Calculated properties

1. bare Ir(111) surface, N atom (in C8H20N2Si; bonded to H, C and Si, and to Ir of the surface) of reacted SiH2(NHtBu)2 (split into C8H20N2Si (on Ir) and 2 × H (on Ir)), adsorption density 0.63 nm⁻²: PBEsol ΔSCF on r2SCAN+rVV10 geometries (remark: its lab check passed, but had no case like this; other products may be lower) core-level N 1s binding energy (from the Fermi level, calibrated to one measured line) 398.52 eV
2. amorphous In-Zn-O with In:Zn = 2:1, In atom (bonded to 5 O; to 6 O without the defect; 2.61 Å from the defect) at an O vacancy (charge +2; the missing O was bonded to 3 In and 1 Zn; nearest metals In at 2.3 Å, In at 2.5 Å, In at 2.6 Å, In at 2.8 Å and Zn at 2.9 Å): r2SCAN (remark: such values missed their lab check, which had only other elements; a learned potential made the glass; includes a lasting rearrangement of the glass) quadrupole coupling C_Q of ¹¹⁵In 193 MHz, field-gradient asymmetry η 0.58
3. silicon (111) surface with one Si–H bond per top-layer atom, reaction Si-H* + Ti(NMe2)4 → Si-Ti(NMe2)3* + HNMe2 (ligand exchange on a hydrogen-ended surface), slab area 1.15 nm² per cell: r2SCAN+rVV10 zero-point correction to the adsorption energy before reaction 0.00 eV, zero-point correction to the reaction energy (from the separated reactants to the separated products) 0.09 eV
4. bare SrO-terminated tetragonal SrTiO3(001) after adsorption of 9.9 HF per nm², 1.21 nm^2 surface supercell: r2SCAN+rVV10 (remark: a rebuilt layer, which a real surface needn't reach) shift of the vacuum level from the unmodified surface (against the potential deep in the slab) 2.50 eV
5. reaction Si3H8* → SiH3SiH2SiH2* + H* on Si-terminated PtSi(011) (axes b < a < c) precovered with 3.8 CH3 per nm², cell cross-section 1.58 nm^2: RPBE//rev-vdW-DF2 (remark: any barrier to entering the layer is left out) energy of the transition state relative to the gas-phase reactant 1.05 eV
6. interstitial Ga in Si-rich a-SiN:H (13 at.% H), q = +1, ensemble mean over amorphous models, lowest-energy site in each: r2SCAN (remark: this method missed its lab check; the glass is a bond-switching model) distance from Ga to its nearest atom 1.99 Å
7. one Sr atom on substrate-free graphene with a V6 hole (one C6 ring removed) and one F attached to each of its 6 rim atoms: HSE06+rVV10 on r2SCAN+rVV10 geometries (remark: the same calculation in r2SCAN+rVV10 missed its lab check; a lower state that displaces an atom of the sheet isn't counted) binding energy (at its deepest site, against the free atom, positive if bound) 1.15 eV, energy relative to an adatom on the pristine sheet (at its deepest site) -0.14 eV
8. gaseous SiF2ClI, name: chlorodifluoroiodosilane: binary-encounter-Bethe (BEB) theory on G0W0 levels//ωB97X-D3(BJ) (remark: not checked against measurements) total electron-impact ionization cross section at 100 eV 12.1 Å², total electron-impact ionization cross section at 200 eV 9.67 Å², total electron-impact ionization cross section at 500 eV 5.76 Å², total electron-impact ionization cross section at 1000 eV 3.51 Å²
9. bare WC(0001), ending in W, ordered monolayer of the carboxylic acid C19H38O2 (R-COOH → RCOO* + ½ H2, R = octadecyl), 3.9 molecules per square nanometre, with 2 in the computational cell: rev-vdW-DF2 (remark: not checked against measurements) work function of the uncoated surface 5.18 eV
10. cubic zirconium(III) nitride [Fm-3m], cleavage fracture on (110) planes, cleaved between atomic layers 1.62 Å apart, each surface terminated by both Zr and N: r2SCAN (remark: not checked against measurements; r2SCAN probably overstates the clean faces' magnetism) relaxed work of separation (both faces together, in the 1×1 cell) 5.48 J/m², rigid work of separation (both faces together, unrelaxed) 6.00 J/m², peak traction (in rigid separation) 40.6 GPa, opening at the peak traction 0.6 Å, rigid work of separation per broken bond 1.39 eV
11. amorphous In-Ga-Zn-O (In:Ga:Zn = 1:3:2), O atom (bonded to 2 Ga and 2 Zn; 3.48 Å from the defect) at interstitial H (charge -1; as a hydroxyl; nearest metals Zn at 2.4 Å, Ga at 2.4 Å, In at 2.7 Å, Zn at 2.8 Å and Zn at 2.8 Å): HSE06 on r2SCAN geometries (remark: such values missed their lab check; a learned potential made the glass; metals trap two of the electrons, and in HSE06 such forms are almost never as stable as charge +1) quadrupole coupling C_Q of ¹⁷O 3.15 MHz
12. monoclinic ZrO2(-111), bare, reaction SiH(NMe2)3 → SiH(NMe2)2* + NMe2* (dissociative adsorption), slab area 1.33 nm² per cell: HSE06-D3(BJ)//r2SCAN+rVV10 computed gap of the thin slab with its surface states (before the step) 5.25 eV, highest occupied level of the slab (before the step, relative to vacuum) -7.57 eV, lowest unoccupied level of the slab (before the step, relative to vacuum) -2.32 eV, computed gap of the thin slab with its surface states (with the products adsorbed) 3.42 eV
13. amorphous Ga-Zn oxide (Ga:Zn = 5:1), O atom (neighbours Ga at 1.81 Å (which has 3 O), Zn at 1.89 Å (4 O), Ga at 2.00 Å (5 O); 2.78 Å from the defect) at an O vacancy holding one H (charge +1; as H on metal; the missing O was bonded to 3 Ga; nearest metals Ga at 1.6 Å, Ga at 2.0 Å, Ga at 3.0 Å, Ga at 3.1 Å and Zn at 3.3 Å): r2SCAN (remark: such values missed their lab check; a learned potential made the glass; includes a lasting rearrangement of the glass) quadrupole coupling C_Q of ¹⁷O 3.65 MHz, field-gradient asymmetry η 0.65
14. the reactant complex of the gas-phase oxidative addition Ir(hfac)(CO) + CH3CH2I → Ir(C2H5)(hfac)I(CO), singlet; hfac: hexafluoroacetylacetonate: ωB97X-D3(BJ) entropy at 298 K and 1 bar relative to the separated reactants -165.5 J/(mol K), total Hirshfeld charge on the first reactant's atoms -0.31 e
15. single Pd adatom at a close-packed step on the Rh(100) surface: transition-state theory on PBEsol (remark: the same calculation in r2SCAN+rVV10 missed its lab check on barriers) rate per path of descending the step by a hop (25 °C) 9.8e-08 s⁻¹, rate per path of descending the step by a hop (100 °C) 0.00081 s⁻¹, rate per path of descending the step by a hop (250 °C) 24 s⁻¹, rate per path of descending the step by a hop (400 °C) 7100 s⁻¹
16. the aqueous equilibrium [TiO(H2O)5]²⁺ + C6H6O3 ⇌ [Ti(C6H5O3)(OH)(H2O)3]²⁺ + 2 H2O, ligand, in any protonation state: maltolate: DLPNO-CCSD(T)/CBS//B3LYP-D4 plus ωB97M-V/SMD solvation with no outer waters (remark: not checked against measurements, and ωB97M-V/SMD's mean absolute error on binding constants is 9.3 log units) log10 of the equilibrium constant at 25 °C -4.2
17. gaseous SnH(vinyl), name: hydrido(vinyl)tin: binary-encounter-Bethe (BEB) theory on G0W0 levels//ωB97X-D3(BJ) (remark: this method missed its lab check) peak total electron-impact ionization cross section 10.6 Å²
18. the aqueous equilibrium [Ir(H2O)6]³⁺ + C2H3N3 ⇌ [Ir(C2H3N3)(H2O)5]³⁺ + H2O, ligand, in any protonation state: 1,2,4-triazole: r2SCAN-D4/SMD//B3LYP-D4 with no outer waters (remark: the same calculation in ωB97M-V/SMD missed its lab check; the method's mean absolute error on like measurements is 10.1 log units) log10 of the binding constant at 25 °C 12.5
19. NO on GaN(0001), top Ga atoms three-quarters NH2-terminated and one-quarter NH3-terminated, associative (non-dissociative) adsorption at 0.95 nm⁻²: ωB97M-V//r2SCAN+rVV10 (remark: not checked against measurements; the slab has an unscreened polarization field) adsorption energy (negative if bound) -0.10 eV
20. β-Si3N4(0001) functionalized with 6.0 NH2 and 6.0 NH per square nanometer, reaction N-H* + N-B(NH2)2* → (N)2B(NH2)* + NH3 (condensation; following N-H* + BCl3 → N-BCl2* + HCl and then N-BCl2* + NH3 → N-BCl(NH2)* + HCl and then N-BCl(NH2)* + NH3 → N-B(NH2)2* + HCl; the grafted B is bonded to one NH of the surface), slab area 1.50 nm² per cell: RPBE//r2SCAN+rVV10 (remark: not checked against measurements) reaction energy (to the separated products) 0.90 eV, reaction energy (to the adsorbed products, before desorption) 1.68 eV
21. cubic diamond (carbon), platinum substitutional, net spin moment: 0 μB for charge +2, 1 μB for charge +1: HISS (remark: such values missed their lab check) emission width at 0 K (electron capture at charge +2) 0.22 eV, emission width at 0 K (hole capture at charge +1) 0.22 eV
22. amorphous In-Ga-Zn-O (In:Ga:Zn = 3:2:1), In atom (bonded to 5 O; 3.96 Å from the defect) at an O vacancy holding one H (charge -1; as H on metal; the missing O was bonded to 1 In, 1 Ga and 1 Zn; nearest metals Zn at 1.9 Å, Ga at 1.9 Å, In at 2.2 Å, Ga at 3.2 Å and In at 3.7 Å): LAK on r2SCAN geometries (remark: such values missed their lab check, which had only other elements; a learned potential made the glass; metals trap two of the electrons, and in HSE06 such forms are almost never as stable as charge +1) quadrupole coupling C_Q of ¹¹⁵In -287 MHz
23. interstitially incorporated Rh in amorphous In2O3, Fermi energy at midgap: r2SCAN+rVV10 on r2SCAN geometries (remark: not checked against measurements; a learned potential made the glass; charge or spin leaves the guest in some cells) most stable charge state 3 e
24. Al(N(CH3)2)3 adsorbed on Al/Sc-terminated Al3Sc(111) precovered with 5.4 I per nm², cell cross-section 2.03 nm^2: RPBE//rev-vdW-DF2 (remark: a rough estimate, and no saddle) energy to press the molecule through the layer, relative to the gas 3.06 eV
25. monoclinic hafnium(IV) oxide, silicon-on-hafnium substitution next to a tungsten-on-hafnium substitution, charge +1, spin 1/2, about C1 symmetry, nucleus: W with 7 O at 1.91 to 2.22 Å, part of the defect and with the most spin: r2SCAN on HSE06 geometries net spin on the atom (in its Voronoi cell) 0.730 electrons
26. Mo(110)-(2×1)-O with O in threefold hollows at half-monolayer coverage, band of the antisymmetric N-H stretch of weakly hydrogen-bonded NH2 bonded to two Mo (one mode per cell) at the reacting site after the step NH3 → NH2* + H* (NH3 dissociates at a bond to H), supercell cross-section 1.1 nm²: r2SCAN+rVV10 (remark: the product may have lower forms) mean length of the stretching bonds 1.019 Å, Cartesian force constant between the bond's two atoms (along the bond) 39.3 eV/Å², hydrogen-bond length from H to O 2.44 Å
27. breaking of the Ga-N bond in a cluster model of GaN, Ga(OH)2(H2O)-NH2, on reaction with H3PO4 in the aqueous phase, 3 additional explicit H₂O, etchant at 1 mol L⁻¹, path starting with binding of the new group at the metal center: ωB97M-V/SMD//B3LYP-D4 (remark: this method missed its lab check; includes the metal's uptake of water; the metal may hold too few waters) electronic energy of the reactant complex relative to the separated reactants -84.9 kJ/mol, electronic energy of the first transition state relative to the separated reactants (Ga-O forms) -66.1 kJ/mol
28. ZnSe (F-43m) with Cl on 3.12% of the Se sites (6.9×10²⁰ cm⁻³), periodic array of neutral dopants, at the undoped r2SCAN lattice, no spin-orbit coupling: r2SCAN (remark: not checked against measurements) shift of the valence band edge on doping (aligned at the host's cores) -0.071 eV, spectral weight kept by the valence band edge 97 %, share of the valence band edge on Cl 0.6 %, shift of the conduction band edge on doping (aligned at the host's cores) -0.097 eV, spectral weight kept by the conduction band edge 98 %, share of the conduction band edge on Cl 1.4 %
29. amorphous In-Ga-Zn oxide (In:Ga:Zn = 2:1:2), In atom (bonded to 5 O at 2.10 to 2.18 Å), defect-free, quenched sample 7: r2SCAN (remark: such values missed their lab check, which had only other elements; a learned potential made the glass) quadrupole coupling C_Q of ¹¹⁵In 160 MHz, field-gradient asymmetry η 0.22
30. hydroxylated α-Al2O3(0001) surface (15.3 bridging OH nm⁻²), reaction Ni(CO)4 → Ni(CO)3* + CO (neutral ligand's displacement), periodic surface cell, 1.37 nm²: r2SCAN+rVV10 zero-point correction to the activation barrier (from the adsorbed state) -0.07 eV, zero-point correction to the transition-state energy (relative to the separated reactants) -0.06 eV, zero-point correction to the adsorption energy before reaction 0.02 eV, zero-point correction to the reaction energy (from the separated reactants to the separated products) -0.07 eV
31. rutile titanium(IV) oxide, platinum-on-titanium substitution, charge +1, spin 1/2, about C1 symmetry, nucleus: O with 1 Pt at 1.90 Å and 2 Ti at 2.12 to 2.15 Å, with the most spin: r2SCAN on HSE06 geometries quadrupole coupling eQVzz/h of ¹⁷O 6.10 MHz, net spin on the atom (in its Voronoi cell) 0.405 electrons
32. amorphous In-Ga-Zn oxide (In:Ga:Zn = 2:1:3), Zn atom (bonded to 4 O; 3.06 Å from the defect) at an O vacancy (charge +2; the missing O was bonded to 1 In and 3 Zn; nearest metals Zn at 1.9 Å, Zn at 2.1 Å, In at 2.5 Å, Zn at 2.6 Å and Zn at 3.1 Å): r2SCAN (remark: such values missed their lab check; a learned potential made the glass) quadrupole coupling C_Q of ⁶⁷Zn -12.8 MHz, field-gradient asymmetry η 0.84